First-principles data

Compound & Space group & Case & Method & Computed direct band gap [eV] \\
\hline
K₃BiO₄ & P1̄, No. 2 & (110) face, 7.6 Å thick & HISS+SOC & 3.462 \\
SnSi₃CGe₃ & R3m, No. 160 & (112̄0) face, 7.6 Å thick & HSE06 & 0.520 \\
YInSe₃ & R3c, No. 161 & (112̄0) face, 3.5 Å thick & HSE06 & 1.714 \\
SrI₂ & Pbca, No. 61 & (010) face, 15.2 Å thick & PBEsol+D3(BJ) & 3.750 \\
Cu2HfSe2Te & C2/m & (110) surface, 7.7 Å film & HSE06 & 2.046 \\
scotlandite (PbSO₃) & - & (010) face, 8.0 Å thick & r2SCAN & 2.976 \\
MgInBr3 & Pnma & (010) surface, 3.9 Å film & HSEsol & 4.321 \\
In4AlPAs4 & I-4m2 & (100) surface, 6.3 Å film & HISS & 1.616 \\
CdZn4S4Se & I-4m2 & (100) surface, 3.9 Å film & HISS & 3.870 \\
HfSeHBr & R3m, No. 160 & - & rVV10 & 2.128 \\
Ca2Hf3O8 & C2/m & - & HSE06 & 6.030 \\
marrite (AgPbAsS₃) & - & (001) face, 7.2 Å thick & HSE12 & 2.478 \\